DFT results

Task: estimate the r2SCAN meta-GGA result for interstitial N in zinc blende GaAs (charge state -1).
Answer: nearest-neighbor N–As distance 1.84 Å, nearest-neighbor N–Ga distance 1.87 Å and N–Ga distance to the 2nd nearest Ga atom 1.91 Å

Q: What does r2SCAN-D4//ωB97X-D3(BJ) give for the gas-phase dissociative electron attachment e⁻ + TaCl3(OtBu) → TaCl3 + OtBu⁻ (remark: not checked against measurements; a ground state's spin is unsure)?
A: The 0 K thermochemical threshold energy is 2.93 eV.

Task: estimate the r2SCAN + T-matrix and Boltzmann transport result for Se on C's site in 4H-SiC (P63mc) (4H polytype, hexagonal (h) C site, neutral, 1e20 defects/cm³, averaged over directions) (remark: this method missed its lab check).
Answer: decrease in the lattice contribution to the thermal conductivity at 300 K 61 % and defect contribution to the thermal resistivity at 300 K 3.6 m K/kW

Task: estimate the r2SCAN with HSE06 band edges result for S on N's site in YAl3N4 (Cm) (an ordered alloy, on the 2a site with 4 Al neighbours at a mean 2.02 Å) (remark: this method missed its lab check).
Answer: q$_{max}$ (stable charge states) 1 e and lowest stable defect charge state 0.00 e

Q: What does DFT-LDA give for anatase TiO2 with 1 Gd for Ti and 1 Ta for Ti in 8 formula units (lowest arrangement found, stress-free, space group P1, the ideal anatase cell's axes a ≤ b) (remark: not checked against measurements; includes local shifts around the defects)?
A: The mean Ti polar displacement along the a axis is 0.019 Å, the mean Ti polar displacement ⟨u$_{b}$⟩ is 0.010 Å and the average polar displacement of Ti along c is 0.065 Å.

Q: What does r2SCAN meta-GGA give for Sn at the W position in tetragonal WSi$_{2}$ (#139) (remark: not checked against measurements; may not be converged with the cell's size)?
A: The dissolution energy of Sn with elemental bulk Sn and W as reference states is 6.39 eV.

Q: What does r2SCAN+rVV10 give for (Zn, Nb)-codoped w-GaN with Zn on 16.7% and Nb on 8.33% of cation sites (fully relaxed, single Ga$_{36}$Zn$_{8}$Nb$_{4}$N$_{48}$ SQS)?
A: The average Z*$_{Born}$(N) for directions perpendicular to c is -2.69 e and the mean Z*$_{∥}$(N), parallel to c is -2.85 e.

Q: What does LAK with a full core hole on r2SCAN geometries give for an O atom (neighbours Ga at 1.82 Å (which has 4 O), Ga at 1.86 Å (4 O), In at 2.23 Å (6 O)) in InGaZnO$_{4}$ (amorphous, quench rate = 3 K/ps) (defect-free, melt-quenched sample 4, broadened by 1 eV, energy scale aligned to the experimental peak of ZnO) (remark: such values missed their lab check; a learned potential made the glass)?
A: The photon energy at which the O K-edge absorption cross section first reaches 0.25 Mb is 532.20 eV, the center of mass of the O K-edge XAS spectrum between 528 and 548 eV is 538.66 eV, the position of the 1st of 4 absorption peaks at the O K edge is 535.3 eV, the O K-edge photoabsorption peak location (no. 2 of 4) is 537.3 eV, the O K-edge XAS peak energy E$_{peak}$ (3rd of 4) is 538.4 eV and the O K-edge XAS peak position (4th of 4 peaks) is 545.5 eV.

Q: What does r2SCAN meta-GGA give for an In atom (bonded to 5 O and 1 H; to 6 O without the defect; 2.00 Å from the defect) at an O vacancy holding one H (charge +1; as H on metal; the missing O was bonded to 2 In and 2 Zn; nearest metals In at 2.0 Å, Zn at 2.2 Å, In at 2.3 Å, Zn at 2.6 Å and In at 3.4 Å) in amorphous InGaZnO_x (In/Ga/Zn molar ratio 4/2/3) (remark: such values missed their lab check, which had only other elements; a learned potential made the glass)?
A: The C_Q(¹¹⁵In) is 144 MHz and the electric field gradient asymmetry parameter is 0.56.

Task: estimate the HSE06 ΔSCF on r2SCAN+rVV10 geometries result for an O atom (bonded to C and Hf, and to Hf of the surface; accepting an H bond from O; one of 3 alike) of intact adsorbed Hf(OMe)4 on amorphous HfO$_{2}$ surface with OH at an areal density of 6.7 nm⁻² (surface concentration Γ = 0.84 nm⁻²) (remark: not checked against measurements; one small patch, and a learned potential made the glass).
Answer: O 1s BE shift (ref. O bound to C and Hf in Hf(OMe)4 vapor) -1.06 eV

Q: What does r2SCAN meta-GGA give for Si-site S at the (101) twin boundary in NiSi (MnP structure type) (solute at the Si site with the most free volume, 1 atom per 1.01 nm²) (remark: not checked against measurements)?
A: The E$_{seg}$ vs. substitutional solute in bulk NiSi (E$_{seg}$ < 0: segregation favored) is -0.31 eV.

Task: estimate the r2SCAN molecular dynamics result for the recoil ejection of MgF from the surface of fluorinated MgO(111), with 13.1 bridging F per nm² (kick along the outward normal to the group MgF as a whole with ligands that it shared with its neighbours, which has 3 Mg-O, 2 Mg-F and 2 F-Mg bonds to the surface and whose Mg lies 0.96 Å below the highest atom, 0.91 nm² cell at 0 K, one trajectory after a recoil of 14.01 eV).
Answer: F$_{restoring}$ on MgF at t = 56 fs 2.50 eV/Å, F$_{restoring}$ on MgF at t = 68.31 fs 2.25 eV/Å, F$_{restoring}$ on MgF at t = 80.33 fs 1.89 eV/Å, F$_{restoring}$ on MgF at t = 95.18 fs 1.51 eV/Å and F$_{restoring}$ on MgF at t = 113.89 fs 0.64 eV/Å